Simulation summary

compound	symmetry	system	theory	remark	result
LiCoN	Pnma	-	r²SCAN	-	max. atomic moment 1.39 Bohr magnetons; magnetization 0.00 T; magnetic energy difference ΔE = E_other − EFM (lowest-energy other order) -55 meV per magnetic atom
Sc₂AlSi	Amm2	-	r²SCAN	-	theoretical Eg 0.0 eV
UNi₄Pt (210) surface	F4̄3m	-	r²SCAN	-	surface energy per unit area 2.3 J m-2
Mn₁₆Cr₇RhO₃₂	P1̄	-	HSE	-	formation enthalpy -2.1 eV per atom
KFeF₄ (130) surface	Cmcm	-	r2SCAN+U	-	surface energy per unit area 0.6 J m-2
FePdSb₆ (301) surface	Pn3̄	NM calculation	r²SCAN	-	surface energy per unit area 0.9 J m-2
2H-VSe₂	P6₃/mmc	double counting: following, kelvin: 600, wavelength: 633	r2SCAN+DMFT at 600 K with a U on the anions, paramagnetic, from the conductivity under 0.5 eV	as a metal, which may be false	DMFT plasma frequency from the optical conductivity below 0.5 eV 1.76 eV
NaMgP	P4/nmm	-	r2SCAN+rVV10	-	cell volume per atom 21 Å^3/atom
Mg₂CdSe₃	C2/c	-	DD-r2SCANH with spin-orbit coupling	-	DD-r²SCANH Eg(min. direct) − Eg(fundamental) 0.00 eV
Sr₂PaF₁₁	Ibam	-	r²SCAN	-	cell volume per atom 19 Å^3/atom
CsPrCdTe₃	Cmcm	-	HSE06+D3	-	formation enthalpy -1.3 eV per atom
CaLaFeMoO6	P21	-	r2SCAN+U	-	magnetic moment 0.3 μB per atom
Mg4VO5	I4/m	-	HSE	-	theoretical direct gap Eg^dir 3.25 eV
La₂GeS₅	P2₁/c	-	DD-r2SCANH with spin-orbit coupling	-	theoretical Eg 3.3 eV
Li₃Nd₂(BO₃)₃	P2₁/c	-	HSE	4f levels left out	theoretical direct gap Eg^dir 6.50 eV
V9Zn	Cmmm	-	r²SCAN	the magnetic order is undecided	max. atomic moment 0.39 Bohr magnetons; magnetization 0.00 T; absolute spin polarisation at the Fermi level 0.00 %; magnetic energy difference ΔE = E_other − EFM (lowest-energy other order) 0.0 meV per magnetic atom